crystal & case & theory & remark & result \\
\hline
amorphous InGaZnO$_4$ quenched at 3 K/ps & O atom (of a hydroxyl; neighbours Ga at 2.04 Å (which has 5 O), Zn at 2.16 Å (5 O), In at 2.18 Å (6 O); H at 1.001 Å; 1.0 Å from the defect) at interstitial H (charge +1; as a hydroxyl; nearest metals Zn at 2.3 Å, Ga at 2.4 Å, Zn at 2.4 Å, In at 2.6 Å and Zn at 2.7 Å) & r²SCAN ΔSCF & a learned potential made the glass; without the cell's charged background, about 0.2 eV higher per unit of positive charge & ΔBE(O 1s) relative to the O mean in the defect-free film 0.85 eV \\
Ru(CH3NC(CH3)NCH2)(Me-amd)(CO)2 adsorbed on Ru(10-11) & Me-amd: N,N'-dimethylacetamidinate & rev-vdW-DF2 & - & q$_{Bader}$(ads) -1.50 e; work function change upon adsorption at one adsorbate per 1.59 nm² -0.83 eV; upper end of the adsorbate's harmonic vibrational spectrum 3087 cm⁻¹ \\
baddeleyite-type HfO$_2$ & Co-for-Hf substitution (Co$_{\mathrm{Hf}}$), charge 0, spin 5/2, about C1 symmetry, nucleus: O with 2 Hf at 2.01 to 2.02 Å and 1 Co at 2.06 Å, 2.06 Å from the atom with the most spin & r²SCAN on HSE06 geometries & a lower, rearranged state exists & ¹⁷O quadrupolar coupling constant C$_Q$ -1.87 MHz; Voronoi atomic spin population ρ 0.136 electrons \\
indium zinc oxide (amorphous, 1 In per 1 Zn) & O atom (bonded to 2 In and 2 Zn; to 3 In and 1 Zn without the defect; 3.79 Å from the defect) at interstitial H (charge +1; as a hydroxyl; nearest metals Zn at 2.2 Å, Zn at 2.4 Å, Zn at 2.5 Å, In at 2.6 Å and In at 2.7 Å) & DFT (r2SCAN) & such values missed their lab check; a learned potential made the glass; includes a lasting rearrangement of the glass; the sign means little, as η is near 1 & C_Q (e²qQ/h) of ¹⁷O -1.82 MHz; asymmetry parameter of the nuclear quadrupole interaction 0.96 \\
Co segregated at the Σ5 (310)[001] symmetric tilt grain boundary in bcc Nb & 1 solute atom per 0.86 nm² & DFT-PBEsol & only its sign in r2SCAN was checked against measurements; the two sides sheared, so it depends on the coverage & Rice-Wang change in work of separation per solute atom, solute left in its as-cleaved position (negative if embrittling) 0.90 eV \\
amorphous Ta$_2$O$_5$ surface with OH at an areal density of 4.7 nm⁻² & Hf atom (in Cl2HHfO; bonded to O and 2 Cl, and to 3 O of the surface) of the adsorbed product of the step O-HfCl3* + H2O → O-HfCl2(OH)* + HCl (earlier: HfCl4 binds at O-H and loses Cl as HCl), 0.79 nm⁻² coverage & r²SCAN+rVV10 & one small patch, and a learned potential made the glass; the surface is metastable, as it has a lower form; the product may have lower forms & d(Hf–O) 2.00 Å; distance from Hf to its nearest bonded Cl neighbour 2.35 Å; longest Hf-Cl bond distance 2.47 Å; shortest Hf–O_surf bond distance 2.10 Å; longest Hf–O bond length to the surface 2.23 Å; height h above the top non-H atom of the adsorbate-free slab 0.0 Å \\
vacancy-compensated Y-doped Pca2₁ HfO$_2$ (Y on 6.25% of cation sites, vacancies on 1.56% of O sites) with the dopants filling adjacent cation planes normal to b in turn & shift-across path via Pbcm (O crosses the cation planes), homogeneous reversal, Hf$_{30}$Y$_2$O$_{63}$ cell, zero stress & DFT (r2SCAN) & not checked against measurements & ferroelectric switching barrier 177.7 meV per formula unit; ΔE(reversed − initial), same dopant site occupancy -0.1 meV per formula unit; ferroelectric polarization P$_s$ along c, half of the total reversal 2P_s 68.4 μC/cm² \\
H_i in a-In-Ga-Zn-O (In:Ga:Zn = 1:3:6) & q = +1, hydroxyl site: O coordinated by Zn (1.98 Å), Zn (2.05 Å), Zn (2.08 Å), next O 1.61 Å away from H & DFT (r2SCAN) & a learned potential made the glass; this method's wavenumbers just missed their lab check & harmonic O–H stretch wavenumber 3042 cm⁻¹; R_O-H 0.997 Å; QTAIM charge of H 0.62 e \\
methylated amorphous SiO$_2$ with 2.8 Si-CH$_3$/nm² and 1.4 OH/nm² (model of SiOCH) & reaction [C5H9O2]* + Ru(tmm)(CO)3 → [C5H9O2]Ru(tmm)(CO)2* + CO (Ru(tmm)(CO)3 = tricarbonyl(trimethylenemethane)ruthenium) at a full inhibitor layer of pivalic acid (bound by tBuCOOH + OH* → C5H9O2* + H2O; 0.7 per nm²), at a gas pressure of 10 Pa, in a 1.45 nm² simulation cell & transition-state theory on ωB97M-V//r²SCAN+rVV10 & not checked against measurements; an unconfirmed saddle; one patch of a glass that a learned potential made; the slab may have a lower form; with estimated vibrations & log10 of the forward rate constant from the adsorbed state (s⁻¹) at 250 °C -5.0 \\
bis(1,4-di-tert-butyl-1,4-diazabutadiene)cobalt adsorbed on hydroxylated α-Al2O3(0001), with 15.3 bridging OH per nm² & not dissociated, surface concentration 0.73E14 cm-2 & rev-vdW-DF2//r²SCAN+rVV10 & not checked against measurements & adsorption energy (negative if bound) -0.93 eV \\
the aqueous cleavage of the Si-N bond of Si(NH2)3-NH2 (a cluster model of silicon nitride) by water (helped by H3PO4) & 3 further explicit waters, etchant at 1 mol/L, associative path & ωB97M-V/SMD//B3LYP-D4 & this method missed its lab check & relative Gibbs energy of the pre-reactive complex (25 °C, separated reactants as zero) -21.1 kJ mol⁻¹; Gibbs free energy of the first transition state (Si-O bond formation) relative to the separated reactants at 25 °C 17.3 kJ mol⁻¹; Gibbs free energy at 25 °C of adduct intermediate Int1 referenced to the infinitely separated reactants -22.7 kJ mol⁻¹; relative Gibbs energy of TS2 (hydrogen transfer, 25 °C, separated reactants as zero) -4.8 kJ mol⁻¹; Gibbs free energy change from the separated reactants to the second intermediate, an adduct, at 25 °C -11.7 kJ mol⁻¹; relative free energy ΔG of the adduct INT3 at 25 °C with the separated reactants as reference -72.6 kJ mol⁻¹ \\
single interstitial Pb atom in a-SiO$_2$ & Fermi level in the centre of the gap & HSE06 on r²SCAN geometries & not checked against measurements; a learned potential made the glass & minimum-energy charge state q 1 e \\
hydroxylated monoclinic ZrO2(-111), with 4.5 bridging OH per nm² & reaction O-H* + MoCl5 → O-MoCl4* + HCl at a full inhibitor layer of aniline (bound by aniline + OH* → C6H6N* + H2O; 2.3 per nm²), 1.33 nm² cell & optB88-vdW//r²SCAN+rVV10 & not checked against measurements; the separated products may be too high & net reaction energy with reactants and products at infinite separation -0.77 eV \\
an isolated pair of neutral He and Bi atoms & lowest electronic state found, relative to the separate atoms & scalar-relativistic Hartree-Fock & not checked against measurements & interatomic potential at 0.1 Å 10045.7 eV; interatomic potential at 0.125 Å 6831.1 eV; interatomic potential at 0.15 Å 4853.9 eV; interatomic potential at 0.2 Å 2710.1 eV; interatomic potential at 0.25 Å 1687.5 eV; interatomic potential at 0.3 Å 1126.6 eV \\
gas-phase dissociation GaMe(NH2)2 → GaMe(NH2) + NH2 & - & ωB97M-V//ωB97X-D3(BJ) & not checked against measurements & bond dissociation energy (BDE) at 0 K 3.88 eV \\
aqueous cleavage of the Ge-O bond of GeH2(GeH3)-OH (a cluster model of germanium) by HF with H3O⁺ & microsolvated by 3 additional H2O, c(preassociated etchant) = 1 mol/L, associative path & ωB97M-V/SMD//B3LYP-D4 & this method missed its lab check; in ωB97M-V/SMD it lies below a neighboring minimum, so is no barrier from that side & free energy of TS1 (Ge–F formation with H transfer) relative to the isolated reactants at 25 °C 8.6 kJ mol⁻¹ \\